Computed values

bcc Mo Σ11 (113)[1-10] symmetric tilt grain boundary containing In, areal solute density 1/0.99 nm⁻² by PBEsol (remark: the same calculation in r2SCAN missed its lab check) -> min E_seg vs. substitutional solute in bulk Mo (E_seg < 0: segregation favored) -1.48 eV